At the r²SCAN level, SnMoW (I4/mmm) ((001) plane strained biaxially by -0.5%) shows a DOS near E_F (about ±0.2 eV) of 0.290 states/eV per atom, an E_strain of 1.056 meV/atom and a mean in-plane stress (negative in compression) of -1.737 GPa. According to MACE-MPA-0 (machine-learned potential), ordered Sr0.5Ca0.5O2 (C2) has a lowest optical-branch frequency at the BZ center (negative for an imaginary mode) of 118.3 cm-1. According to r²SCAN, Sn3ZrS6Se2 (C2/m) has a computed smallest valence-to-conduction band gap at the same k-point of 0.718 eV. According to r²SCAN+D3(BJ), GaNaSTe (P-3m1) has a DOS near E_F (about ±0.2 eV) of 0.720 states/eV per atom. At the r²SCAN level, RbKAgSb (Ama2) shows an electron band mass of 0.45 mₑ. At the r²SCAN level, ZnNi2Nb (P4/mmm) shows a basal-plane ρλ of 8.135 10⁻¹⁶ Ω m² and an out-of-plane (c-axis) ρλ product of 13.33 10⁻¹⁶ Ω m². At the HSE06 level, BiAl2Ni3 (P-6m2) shows a formation enthalpy of -0.30 eV per atom. According to rev-vdW-DF2, trigonal Se (P3121) (+1% uniaxial strain along [0001]) has a computed band-gap energy of 0.42 eV. In the lab, unstrained Se (P3121) shows a band gap of 1.8 eV (298 K).